Computed values

When interstitial oxygen in amorphous indium gallium zinc oxide (In:Ga:Zn = 2:1:1) (at a site where it rests at charge 0 as a peroxide ion, with O bonded to Ga at 2.05 Å, In at 2.49 Å, In at 2.60 Å, and O bonded to In at 2.15 Å, In at 2.21 Å) is calculated with r2SCAN (remark: a learned potential made the glass; not checked against measurements, and a related check on crystals missed; one site in one model; includes a lasting rearrangement of the glass), the (2−/0) thermodynamic transition level above the valence band edge is 0.60 eV.

We ran rev-vdW-DF2 on imidazole adsorbed on Ru(0001), with a quarter layer of O in hcp hollows (2×2) (coverage 0.99 per nm², intact) (remark: not checked against measurements) and found that its adsorption energy E_ads (negative = exothermic) is -1.59 eV.

When rocksalt-structured ZnO with substitutional Cd at a cation fraction of 16.7% (stress-free, one quasi-random Zn40Cd8O48 cell) is calculated with r2SCAN (remark: the same calculation in r2SCAN+rVV10 missed its lab check), the ΔE vs. wurtzite (B4) is 184.8 meV per formula unit.

We ran r²SCAN+rVV10 on the etch step (*O)Si(OH)3 + H2O(g) + H2O(g) → *OH + H2O(g) + Si(OH)4(g) (H2O breaking the last Si-O back bond, with a second H2O as the proton's relay; once the site has reacted with 1 H2O) on hydroxylated (0001) surface of α-quartz SiO2 with 9.7 geminal Si-OH groups per nm² (1.44 nm² cell) (remark: not checked against measurements) and found that its total adsorption energy of the two co-adsorbed reactants (negative for exothermic adsorption) is -1.23 eV, its E(separated products) − E(separated reactants) is 1.26 eV, its ΔE on going from isolated reactants to isolated products at the preferred site among those tested is 0.90 eV and its energy of reaction from infinitely separated reactants to surface-bound products prior to desorption is -1.06 eV.

When the reaction of the F⁻ anion with GeH(SiH3)2–SiH3 (model compound for SiGe) that cleaves the Ge–Si linkage in water (3 further explicit waters, etchant at 1 mol/L, direct path with no adduct) is calculated with PBE0-D3(BJ)/SMD//B3LYP-D4 (remark: this method missed its lab check), the Gibbs energy change ΔG for forming the prereaction complex from the separated reactants at 25 °C is 35.3 kJ mol⁻¹, the Gibbs energy of the first transition state relative to the separated reactants (Ge-F forms, Ge-O forms and Ge-Si breaks, 25 °C) is 180.5 kJ/mol, the G_rel of the intermediate after bond scission and attachment of a new group to the center (25 °C, reference: separated reactants) is 181.0 kJ mol⁻¹, the relative Gibbs energy of TS2 (hydrogen transfer, 25 °C, separated reactants as zero) is 179.6 kJ mol⁻¹ and the Gibbs free energy of the product complex relative to the separated reactants at 25 °C is 81.0 kJ mol⁻¹.

We ran ωB97X-D3(BJ) on gaseous SiMe2(OH)2 (name: dihydroxydimethylsilane) and found that its ZPVE is 2.798 eV.

We ran scalar-relativistic PBE0 on an isolated pair of neutral Ga and Au atoms (lowest electronic state found, relative to the separate atoms) (remark: not checked against measurements) and found that its interaction energy ΔE_int at 0.35 Å is 8474.7 eV, its interaction energy ΔE_int at 0.4 Å is 5796.7 eV, its interaction energy ΔE_int at 0.45 Å is 4093.3 eV, its interaction energy ΔE_int at 0.5 Å is 2937.6 eV, its interaction energy ΔE_int at 0.6 Å is 1540.1 eV and its interaction energy ΔE_int at 0.7 Å is 855.3 eV.

When the adsorbed product of the step MoCl5 → MoCl4* + Cl* on clean W(110) surface (coverage 0.88 per nm²) is calculated with r²SCAN on r²SCAN+rVV10 geometries (remark: the product may have lower forms), the adsorbate-modified work function is 4.42 eV.

We ran B3LYP-D4/C-PCM on the reaction of the F⁻ anion with Si(OH)3–OSi(OSiH3)3 (model compound for SiO2) that cleaves the Si–O linkage in water (3 further explicit waters, etchant at 1 mol/L, associative path) (remark: this method missed its lab check) and found that its Gibbs free energy at 25 °C of the upper point relative to the lower point (points taken from the ωB97M-V barrier) is 53.5 kJ mol⁻¹.

When an AbbA BccB-stacked parallel InSe bilayer (under a vertical pressure of 2 GPa, sites lettered from the bottom, anions in capitals) is calculated with r²SCAN+rVV10 (remark: not checked against measurements), the valence band edge E_v relative to the upper vacuum level (at fractional position 0.19 along the line from Γ to K) is -5.807 eV, the fraction of the VBM state localized on layer 1 from the bottom is 50 %, the fraction of the VBM state localized on layer 2 from the bottom is 50 %, the E_C(Γ) − E_vac,top is -4.407 eV, the proportion of the conduction-band-edge state localised in layer 1 from the bottom is 47 % and the proportion of the conduction-band-edge state localised in layer 2 from the bottom is 53 %.

When the reaction O-MoF5* + H2O → O-MoF4(OH)* + HF (co-reactant's ligand exchange; following O-H* + MoF6 → O-MoF5* + HF; the grafted Mo is bonded to two O of the surface) on hydroxylated m-HfO2(-111) (2.3 terminal OH nm⁻², 2.3 bridging OH nm⁻²) (1.31 nm² cell) is calculated with RPBE//r²SCAN+rVV10 (remark: r2SCAN+rVV10 missed its lab check on barriers; a higher saddle may lie on the way; the barrier may be largely the molecule's release from another site; the reference surface relaxed to a lower form), the activation energy from the adsorbed state is 1.80 eV, the transition-state energy relative to the separated reactants is 0.97 eV and the reverse reaction barrier relative to the adsorbed product state is 1.03 eV.

We ran binary-encounter-Bethe (BEB) theory on Hartree-Fock orbitals with an ωB97M-V threshold on gaseous P(SH)3 (name: tris(sulfanyl)phosphine) (remark: not checked against measurements) and found that its electron-impact total ionization cross section (TICS) at 70 eV is 15.1 Å², its electron-impact total ionization cross section (TICS) at 100 eV is 14.1 Å², its electron-impact total ionization cross section (TICS) at 200 eV is 10.5 Å², its electron-impact total ionization cross section (TICS) at 500 eV is 5.84 Å² and its electron-impact total ionization cross section (TICS) at 1000 eV is 3.46 Å².

When Lu-doped wurtzite Ga0.75Sc0.25N with Lu on 2.08% of cation sites (stress-free, one quasi-random Ga35Sc12LuN48 cell, single domain) is calculated with PBEsol (remark: not checked against measurements), the piezoelectric tensor element e33 is 1.54 C/m2, the piezoelectric tensor element e31 is -0.51 C/m2, the piezoelectric tensor element e15 is -0.27 C/m2 and the clamped-film piezoelectric coefficient e31,f is -1.23 C/m2.

When an O atom (bonded to 2 Ga and 1 Zn; 3.48 Å from the defect) at an O vacancy holding one H (charge +1; as H on metal; the missing O was bonded to 2 In and 2 Zn; nearest metals Zn at 1.8 Å, In at 2.2 Å, Zn at 2.6 Å, In at 3.1 Å and Ga at 3.1 Å) in amorphous oxide with a metal composition of In:Ga:Zn = 3:1:1 is calculated with r2SCAN (remark: not checked against measurements; a learned potential made the glass; without the cell's charged background, about 0.2 eV higher per unit of positive charge; with the core hole its sign may differ), the O 1s binding energy shift without final-state effects, relative to the O average in the defect-free film is 0.29 eV and the change in the atom's initial-state O 1s binding energy on introducing the defect is 0.13 eV.

We ran PBE0-D3(BJ)//ωB97X-D3(BJ) on the gas-phase dissociative ionization e⁻ + HfCl2(NEt2) → HfCl(NEt2)⁺ (rearranged) + Cl + 2 e⁻ (remark: not checked against measurements) and found that its reaction threshold energy from thermochemistry at 0 K is 11.22 eV.

When acetic acid adsorbed on bare anatase TiO2(101) (coverage 0.86 per nm², intact) is calculated with RPBE-D3//r²SCAN+rVV10, the adsorption energy E_ads (negative = exothermic) is -0.98 eV.

When the gas-phase dissociation SnCl2(NH3) → SnCl(NH3) + Cl is calculated with B2GP-PLYP-D3(BJ)//ωB97X-D3(BJ) (remark: not checked against measurements), the energy required to break the bond at T = 0 K is 4.14 eV.

We ran ωB97X-D3(BJ) on gaseous BBr3(CO)⁻ (doublet, anion of: tribromo(carbonyl)boron) and found that its net Hirshfeld charge on the B atom is -0.02 e, its min. signed Hirshfeld charge on one Br atom is -0.24 e, its maximum Br partial atomic charge (Hirshfeld) is -0.22 e, its Hirshfeld partial charge on the carbonyl (CO) ligand is -0.30 e, its Hirshfeld atomic spin population of boron is 0.12 and its minimum Br atomic spin population (Hirshfeld) is 0.01.

We ran RPBE//rev-vdW-DF2 on the formation of MoO2(NH2)Br* and HBr* from MoO2(NH2)Br2* and H* on the (001) facet of β-Mo2N terminated by both molybdenum and nitrogen (remark: this method puts whole depositions too far uphill) and found that its reaction energy with each species adsorbed separately is 0.92 eV.

We ran r²SCAN+rVV10 on wurtzite Al0.67Sc0.33N with Ga on 16.7% of the cation sites ((0001) film at +2% biaxial strain, one quasi-random Al24Sc16Ga8N48 cell, single domain) (remark: not checked against measurements) and found that its piezoelectric tensor element e33 is 3.07 C/m2, its piezoelectric tensor element e31 is -0.66 C/m2, its piezoelectric tensor element e15 is -0.13 C/m2 and its clamped-film piezoelectric coefficient e31,f is -2.88 C/m2.

When a Si atom (in ISi; bonded to I, and to 2 Ru of the surface) of reacted SiI4 (split into ISi (on Ru) and 3 × I (on Ru)) on pristine RuAl (110) facet (coverage 1.00 per nm²) is calculated with r²SCAN ΔSCF on r²SCAN+rVV10 geometries (remark: not checked against measurements; other products may be lower), the XPS chemical shift of Si 2p3/2 vs. Si bonded to 4 I in SiI4(g) (adsorbate-free surface work function added) is -4.49 eV, the Si 2p3/2 binding-energy shift excluding final-state relaxation, with the pre-adsorption surface work function added (reference: Si bonded to 4 I in gas-phase SiI4) is -2.01 eV and the screening contribution ΔE_scr to the Si 2p3/2 XPS shift from Si with 4 I nearest neighbours in SiI4 vapour, after adding the surface's pre-adsorption work function is -2.48 eV.

When HfCl4 adsorbed on a full inhibitor layer of butylphosphonic acid (bound by BuPO3H2 → PC4H10O3* + ½ H2; 5.4 per nm²) on clean Cu(111) surface (1.48 nm² cell) is calculated with rev-vdW-DF2//r²SCAN+rVV10 (remark: not checked against measurements), the molecular ΔE_ads (negative for binding) is -0.27 eV.

We ran ωB97M-V//ωB97X-D3(BJ) on the gas-phase dissociation AlMe2(iPr)⁻ → AlMe(iPr) + CH3⁻ (remark: not checked against measurements; the ion is at best metastable) and found that its dissociation energy at 0 K is 3.49 eV.

When the elementary step Al(CH3)3* + CuI* → Al(CH3)3I* + Cu* on Al-terminated θ-CuAl2(001) is calculated with optB88-vdW//rev-vdW-DF2 (remark: this method puts whole depositions too far uphill; the surface itself rearranges), the reaction energy with each species adsorbed separately is 0.37 eV.

We ran CCSD(T)//PBE0-D3(BJ) on the gas-phase reaction Ga(NMe2)3 + HF → GaF(NMe2)2 + HNMe2 (remark: not checked against measurements; the reactants first form a complex; the barrier from the reactants' complex may be much higher) and found that its one-step barrier height in enthalpy at 298 K with respect to the free reactants is -39.1 kJ mol⁻¹.

When orthorhombic Ge8Ni5Sc9 (space group Immm, no. 71) (r2SCAN structure, axes a < b < c) is calculated with r²SCAN with spin–orbit coupling, the ρλ along the a axis at constant λ is 14.2 ×10⁻¹⁶ Ω m², the ρ₀λ product along b (constant mean free path approximation) is 36.7 ×10⁻¹⁶ Ω m², the product of bulk resistivity and electron mean free path for current along c, with constant mean free path is 60.1 ×10⁻¹⁶ Ω m² and the ρλ (constant λ, from direction-averaged σ) is 26.2 ×10⁻¹⁶ Ω m².

When the gas-phase dissociation In(vinyl) → In + C2H3 is calculated with r²SCAN-D4//ωB97X-D3(BJ) (remark: not checked against measurements), the energy required to break the bond at T = 0 K is 2.38 eV.

When the reaction [C2H2N3]H* + MoCl5 → [C2H2N3]MoCl4* + HCl at a full inhibitor layer of 1,2,4-triazole (bound by triazole + OH* → C2H2N3* + H2O; 2.7 per nm²) on amorphous Al2O3 with 7.2×10¹⁴ OH/cm² (1.11 nm² cell, gas at 10 Pa) is calculated with transition-state theory on r²SCAN+rVV10 (remark: not checked against measurements; one patch of a glass that a learned potential made; the slab has a lower form; with estimated vibrations), the log10 of the net rate per site in s⁻¹ at 250 °C, ignoring competing reactions is -14.8, the log10 of the net rate per site in s⁻¹ at 400 °C, ignoring competing reactions is -9.6 and the log10 of the net rate per site in s⁻¹ at 550 °C, ignoring competing reactions is -7.9.

We ran HSE06-D3(BJ)//r²SCAN+rVV10 with a ωB97M-V cluster correction on the reaction H* + H* → H2(g) (recombinative desorption) at neighbouring atoms of two dimers in one row (Si-H and Sn-H) on H-passivated Si(001)-(2×1) (2.36 nm² cell) (remark: not checked against measurements) and found that its reaction energy ΔE_r to the isolated products is 1.89 eV, its ΔE(ads. products), pre-desorption reaction energy is 1.81 eV and its E_des of the gaseous product is 0.08 eV.

When the gas-phase reaction OCHNCO → NHCO + CO is calculated with r²SCAN-D4//PBE0-D3(BJ) (remark: not checked against measurements), the heat of reaction, ΔH, at 298 K is 28.7 kJ mol⁻¹.

We ran B2GP-PLYP-D3(BJ)//ωB97X-D3(BJ) on the gas-phase dissociative electron attachment e⁻ + YCl2(SMe) → YCl2⁻ + SMe (remark: not checked against measurements) and found that its reaction threshold energy from thermochemistry at 0 K is 2.20 eV.

When Li_i in 3C-CSi (charge +1, no free-carrier scattering, 1e20 defects/cm³) is calculated with PBEsol (partly with r²SCAN force constants) + T-matrix and Boltzmann transport (remark: the same calculation in r2SCAN missed its lab check on dopants that give free carriers; the defect's scattering is probably a little low; may not be converged in the phonon mesh), the drop in κ_lat at T = 300 K is 24 % and the defect contribution to the thermal resistivity at 300 K is 0.64 m K/kW.